DFT results

1. monoclinic ordered HfSe1.25S0.75 (Pm, monoclinic), ordered, space group Pm, 33% unlike pairs: DFT-LDA (remark: doubtful: it includes the strain energy of another functional's geometry) ΔE relative to the Pm ordered structure (54% unlike pairs) -2.566 meV/atom